DFT results

[PET-OMat-S (machine-learned potential)] NiAg3 (Pm-3m): polycrystalline longitudinal elastic wave velocity vl = 3.884 km/s, transverse wave speed cT in a polycrystalline solid = 1.779 km/s, Debye temperature from elastic constants = 237.0 K
[DFT-PBEsol] FeRhPtAl (#47): lattice constant a = 3.384 angstrom, b = 3.995 angstrom, c lattice constant = 3.996 angstrom, crystallographic density Dx = 11.71 g/cm³, average nearest-neighbor distance = 2.618 angstrom
[TPSS] CsLuSn2O6 (#38), at 1.5 GPa: computed smallest valence-to-conduction band gap at the same k-point = 1.771 eV
[DFT-PBEsol] Rb2AgInBr6 (#225): mean atomic volume = 32 Å³/atom
[PBEsol+D3(BJ)] Cs2AgBiF6 (#225): mean atomic volume = 20 Å³/atom
[revPBE] PdPtCo2O4 (C2/m): computed electronic band gap = 0.0 eV
[PET-OMAD-S+D3(BJ) (machine-learned potential)] In2AsSb (P-4m2): enthalpy of formation = 0.0 eV per atom
[PET-MAD-S 1.6 (machine-learned potential)] Mg4SeTe3 (#156), -1.5% biaxial strain in the (0001) plane: mean atomic volume = 31 Å³/atom
[PET-OMat-S (machine-learned potential)] TiMo2N3 (#194): bulk elastic modulus = 313 GPa
[DFT-PBE] PrOI (praseodymium oxyiodide) (#129): net magnetization = 0.7 μ_B/atom
[vdW-DF] MgSO (R3m), +0.8% biaxial strain in the (0001) plane: total energy per atom referenced to zero strain = 0.692 meV atom⁻¹, average of the two in-plane principal stresses (tension taken as positive) = 0.950 GPa
[DFT-PBEsol] Pb5SnS4Se2 (#1), +1% biaxial strain in the (001) plane, other dimensions held: average nearest-neighbor distance = 2.915 angstrom